1. RuSmGe [P4/nmm, no. 129], pair: Ge Ru: PET-OMat, in a cluster expansion on structures that the potential relaxed and DFT didn't antisite concentration at 1000 K from a cluster expansion fitted to a machine-learned potential 0.0 %, ordering energy from an MLIP-based cluster expansion 305 meV per atom
2. CaMg₂Mn₂C₅N₁₀ [C2/m, no. 12], pair: Mg Mn: PET-OMATPES, in a cluster expansion on structures that the potential relaxed and DFT didn't antisite concentration at 1000 K from a cluster expansion fitted to a machine-learned potential 49.8 %, ordering energy from an MLIP-based cluster expansion 0.0 meV per atom
3. Ru₂AcGe₂ [I4/mmm, no. 139], pair: Ge Ru: PET-MAD, in a cluster expansion on structures that the potential relaxed and DFT didn't antisite concentration at 1000 K from a cluster expansion fitted to a machine-learned potential 0.0 %, ordering energy from an MLIP-based cluster expansion 389 meV per atom
4. rock-salt lead monotelluride: PET-MAD, in a cluster expansion on structures that the potential relaxed and DFT didn't antisite concentration at 1000 K from a cluster expansion fitted to a machine-learned potential 0.0 %, ordering energy from an MLIP-based cluster expansion 361 meV per atom